1. amorphous InGaO_x (In/Ga = 1/2), O atom (neighbours Ga at 1.88 Å (which has 5 O), In at 2.06 Å (6 O), In at 2.17 Å (6 O); 3.12 Å from the defect) at an O vacancy (charge 0; the missing O was bonded to 3 Ga; nearest metals Ga at 1.5 Å, Ga at 1.5 Å, Ga at 2.4 Å, Ga at 3.0 Å and Ga at 3.0 Å), broadened by 1 eV, energy scale aligned to the experimental peak of ZnO: r²SCAN with half a core hole (remark: not checked against measurements; a learned potential made the glass) cross section at the 1st of 5 maxima in the O K-edge NEXAFS spectrum 0.87 Mb, σ_peak (O K-edge, 2nd of 5 peaks) 0.98 Mb, O K-edge XANES intensity at the top of peak 3 of 5 (as a cross section) 0.90 Mb, absolute height of the 4th of 5 oxygen K-edge XAS peaks 0.71 Mb, absolute height of the 5th of 5 oxygen K-edge XAS peaks 0.59 Mb
2. amorphous InGaZnO4 (cooled at 3 K/ps), O atom (neighbours Ga at 1.93 Å (which has 4 O), In at 2.11 Å (5 O), In at 2.20 Å (5 O)), defect-free, quenched sample 6, 1 eV broadening, energy scale calibrated to ZnO's measured peak: r²SCAN with half a core hole (remark: not checked against measurements; a learned potential made the glass) cross section at the 1st of 5 maxima in the O K-edge NEXAFS spectrum 0.81 Mb, σ_peak (O K-edge, 2nd of 5 peaks) 0.72 Mb, O K-edge XANES intensity at the top of peak 3 of 5 (as a cross section) 0.95 Mb, absolute height of the 4th of 5 oxygen K-edge XAS peaks 0.97 Mb, absolute height of the 5th of 5 oxygen K-edge XAS peaks 0.45 Mb
3. amorphous InGaO_x (In/Ga = 1/5), O atom (neighbours Ga at 1.86 Å (which has 4 O), Ga at 1.92 Å (5 O), In at 2.05 Å (5 O)), pristine structure from quench run 1, 1 eV line broadening, absolute energy scale set by the measured peak of ZnO: r²SCAN with a full core hole (remark: not checked against measurements; a learned potential made the glass) cross section at the 1st of 5 maxima in the O K-edge NEXAFS spectrum 0.86 Mb, σ_peak (O K-edge, 2nd of 5 peaks) 0.84 Mb, O K-edge XANES intensity at the top of peak 3 of 5 (as a cross section) 0.86 Mb, absolute height of the 4th of 5 oxygen K-edge XAS peaks 0.67 Mb, absolute height of the 5th of 5 oxygen K-edge XAS peaks 0.45 Mb
4. amorphous In-Ga-Zn-O (In:Ga:Zn = 2:3:1), O atom (of a hydroxyl; neighbours Ga at 2.10 Å (which has 6 O), In at 2.29 Å (6 O), Zn at 2.32 Å (5 O); H at 0.989 Å; 0.99 Å from the defect) at interstitial H (charge +1; as a hydroxyl; nearest metals Ga at 2.5 Å, Zn at 2.6 Å, Zn at 2.8 Å, In at 2.9 Å and In at 2.9 Å), broadened by 1 eV, energy scale aligned to the experimental peak of ZnO: r²SCAN with half a core hole (remark: not checked against measurements; a learned potential made the glass) cross section at the 1st of 2 maxima in the O K-edge NEXAFS spectrum 0.78 Mb, σ_peak (O K-edge, 2nd of 2 peaks) 1.68 Mb
5. amorphous In-Ga-Zn-O (In:Ga:Zn = 1:2:1), O atom (neighbours Zn at 1.94 Å (which has 4 O), Ga at 1.98 Å (5 O), Zn at 2.08 Å (4 O), Ga at 2.15 Å (5 O); 2.52 Å from the defect) at an O vacancy (charge +2; the missing O was bonded to 1 In and 2 Zn; nearest metals Zn at 2.0 Å, In at 2.0 Å, Zn at 2.1 Å, Ga at 3.5 Å and In at 3.7 Å), broadened by 1 eV, energy scale aligned to the experimental peak of ZnO: r²SCAN with a full core hole (remark: not checked against measurements; a learned potential made the glass; includes a lasting rearrangement of the glass) cross section at the 1st of 2 maxima in the O K-edge NEXAFS spectrum 1.43 Mb, σ_peak (O K-edge, 2nd of 2 peaks) 0.68 Mb
6. amorphous InZnO_x (In/Zn = 1/2), O atom (neighbours Zn at 1.97 Å (which has 4 O), Zn at 2.05 Å (4 O), Zn at 2.07 Å (5 O), In at 2.10 Å (6 O)), pristine structure from quench run 5, 1 eV line broadening, absolute energy scale set by the measured peak of ZnO: r²SCAN with a full core hole (remark: not checked against measurements; a learned potential made the glass) cross section at the 1st of 3 maxima in the O K-edge NEXAFS spectrum 1.08 Mb, σ_peak (O K-edge, 2nd of 3 peaks) 0.78 Mb, O K-edge XANES intensity at the top of peak 3 of 3 (as a cross section) 0.38 Mb
7. amorphous In-Ga-Zn-O (In:Ga:Zn = 1:4:1), O atom (neighbours Ga at 1.84 Å (which has 4 O), Ga at 1.90 Å (5 O), Ga at 1.91 Å (3 O); 2.96 Å from the defect) at an O vacancy (charge 0; the missing O was bonded to 1 In and 2 Ga; nearest metals Ga at 1.3 Å, Ga at 1.7 Å, In at 2.5 Å, Ga at 3.1 Å and Ga at 3.4 Å), broadened by 1 eV, energy scale aligned to the experimental peak of ZnO: r²SCAN with half a core hole (remark: not checked against measurements; a learned potential made the glass) O K-edge XAS cross section at the maximum of the sole peak 1.25 Mb
8. amorphous GaZnO_x (Ga/Zn = 1/2), O atom (neighbours Ga at 1.85 Å (which has 4 O), Ga at 1.92 Å (4 O), Zn at 1.96 Å (4 O); 2.76 Å from the defect) at an O vacancy (charge 0; the missing O was bonded to 2 Ga and 1 Zn; nearest metals Zn at 1.5 Å, Ga at 1.9 Å, Ga at 2.4 Å, Zn at 3.2 Å and Zn at 3.4 Å), broadened by 1 eV, energy scale aligned to the experimental peak of ZnO: r²SCAN with a full core hole (remark: not checked against measurements; a learned potential made the glass) cross section at the 1st of 3 maxima in the O K-edge NEXAFS spectrum 1.14 Mb, σ_peak (O K-edge, 2nd of 3 peaks) 0.84 Mb, O K-edge XANES intensity at the top of peak 3 of 3 (as a cross section) 0.48 Mb